Calculated properties

## Zr_Si near the o-phase Hf0.5Zr0.5O2(100)/amorphous SiO2 heterointerface, distance to interface 1 = 1.1 Å, in a-SiO2, O coordination number 4
r2SCAN results
remark: one site in one model; shallow levels aren't counted
thermodynamically stable charge state at E_F = E_VBM of orthorhombic Hf0.5Zr0.5O2: 2 e
most stable charge state for E_F at the conduction band minimum of orthorhombic Hf0.5Zr0.5O2: 0.00 e